Simulation summary

Within r2SCAN+rVV10, wurtzite ZnO containing 25 at.% beryllium relative to total cations (no applied stress, one SQS realization with cell contents Zn36Be12O48, uniformly poled (one domain)) is found to have a clamped-ion elastic modulus C33 of 351 GPa.